According to PBEsol+D3, Ga5AlP3N3 (Cm) (remark: doubtful: it includes the strain energy of another functional's geometry) has a formation enthalpy of -0.41 eV/atom.